At the vdW-DF2 level, RuCp2 adsorbed on bare NiSi(010), in the setting Pnma, whose b is the shortest axis (coverage 0.89 per nm², intact) (remark: not checked against measurements; partly dissociated, with a bond stretched by over 18%; the thin slab distorts; the surface is metastable, as it has a lower form) shows an adsorption energy (negative if bound) of -1.07 eV. According to r2SCAN on r2SCAN+rVV10 geometries, a C atom (bonded to H, O and 2 C) of intact adsorbed AlMe2(OiPr) on NH-terminated TiN(111) (1 ML of NH on the sites of the next N layer) (coverage 1.08 per nm²) (remark: an idealized termination) has a Bader charge of C (ground state) of 0.60 e. According to transition-state theory on r2SCAN+rVV10, a single Zn atom adsorbed on monolayer 1T-PtSe2 (remark: this method missed its lab check on barriers) has a rate per path of hopping in the easiest direction (25 °C) of 7.5e+10 s⁻¹ and a rate per path of hopping in the easiest direction (100 °C) of 1.8e+11 s⁻¹. According to LAK on r2SCAN geometries, a Ga atom (bonded to 4 O; 3.57 Å from the defect) at interstitial H (charge -1; as H on metal; nearest metals In at 1.8 Å, Zn at 1.9 Å, Zn at 2.5 Å, Zn at 3.0 Å and Zn at 3.0 Å) in amorphous InGaZnO_x (In/Ga/Zn molar ratio 1/3/6) (remark: such values missed their lab check; a learned potential made the glass; usually not the lowest form at this charge) has a quadrupole coupling C_Q of ⁷¹Ga of -13.9 MHz. According to r²SCAN, a Ga atom (bonded to 4 O; 3.17 Å from the defect) at interstitial H (charge -1; as H on metal; nearest metals Ga at 1.6 Å, In at 2.5 Å, In at 2.8 Å, In at 3.0 Å and Ga at 3.2 Å) in non-crystalline In-Ga oxide of metal composition In:Ga = 2:1 (remark: such values missed their lab check; a learned potential made the glass; usually not the lowest form at this charge) has a quadrupole coupling C_Q of ⁷¹Ga of 27.0 MHz and a field-gradient asymmetry η of 0.37. At the LDA on PBEsol geometries level, Ga randomly substituted for Al in cubic scandium trialuminide (Pm-3m) (5.8 per 100 lattice sites, or 8% of the Al sites) shows a density of states at the Fermi level of 0.33 states/(eV atom). According to HSE06 on r2SCAN geometries, an O atom (bonded to 2 Ga and 1 Zn; 2.72 Å from the defect) at interstitial H (charge -1; as H on metal; nearest metals Zn at 1.7 Å, Ga at 1.7 Å, Zn at 2.5 Å, Ga at 2.9 Å and Ga at 3.1 Å) in non-crystalline Ga-Zn oxide of metal composition Ga:Zn = 5:1 (remark: such values missed their lab check; a learned potential made the glass; usually not the lowest form at this charge) has a quadrupole coupling C_Q of ¹⁷O of -5.67 MHz. According to rev-vdW-DF2, a 5-atom Zn cluster on Si(111), with one CH3 on each top Si atom (unreacted with the surface) (remark: the same calculation in r2SCAN+rVV10 missed its lab check) has an energy of the heaped or upright form less the flat-lying form of -0.27 eV. At the RPBE level, a single B adatom on W(211) (remark: not checked against measurements) shows an adsorption energy from the free atom (negative if bound) of -6.007 eV. At the HSE06 level, a Si dangling bond (backed by two Si and one Ge, a model of the Pb1 centre) with added O near the interface of SiO2 on Si0.75Ge0.25(001) strained to Si (1.0 Å into the Si0.75Ge0.25 from interface 1) (remark: one site in one model; the passivant also bonds to other atoms; its rebonding leaves an atom further out short of a bond; its depth differs with its charge) shows a net spin moment (charge state +1) of 0.00 μB, a length of the O atom's shortest bond, to Si (charge state +1) of 1.633 Å and an intrinsic atomic orbital (IAO) charge of the O atom (charge state +1) of -0.88 e. According to HSE06, the copper interstitial (Cu_i) in the vicinity of the Si(001)–SiO2 interface (structural model 2) (2.7 Å into the Si from interface 1, bonded to 1 O + 6 Si at charge +1, bonded to 1 O + 1 Si at charge -1) (remark: one site in one model; a metastable level; includes rebonding) has a vertical level above valence band of Si (charge 0 to +1) of 0.95 eV, a relaxation energy after the vertical transition (charge 0 to +1) of 0.16 eV and a mass-weighted displacement ΔQ between the charge states (+1/0) of 1.9 amu^½ Å. At the HSE06 on r2SCAN geometries level, a Zn atom (bonded to 4 O; 2.78 Å from the defect) at interstitial H (charge -1; as H on metal; nearest metals Zn at 1.8 Å, Zn at 1.8 Å, Zn at 2.6 Å, Zn at 2.8 Å and Zn at 2.8 Å) in non-crystalline Ga-Zn oxide of metal composition Ga:Zn = 1:5 (remark: such values missed their lab check; a learned potential made the glass; usually not the lowest form at this charge) shows a quadrupole coupling C_Q of ⁶⁷Zn of -15.5 MHz.